DFT results

| compound | space group | functional | offset of the lowest direct gap above the band gap calculated with DD-RSH-CAM [eV] |
|---|---|---|---|
| Rh2O3 | Pbca | DD-RSH-CAM with spin-orbit coupling | 0.01 |